Simulation summary

- Nb$_{4}$MoGaAl$_{2}$ [I4/mcm]: r²SCAN decomposition energy (negative if stable) 71 meV atom⁻¹, cohesion energy 5.47 eV atom⁻¹, total DOS at the Fermi energy 0.43 per eV per atom
- W$_{3}$Si$_{2}$O$_{13}$ [P1]: r2SCAN+U decomposition energy (negative if stable) 40 meV atom⁻¹